Calculated properties

With MN15, we obtain for SbAs₃Se₆ (P2₁/m, #11) (-0.8% strain applied along the [100] axis) a computed energy gap of 2.30 eV.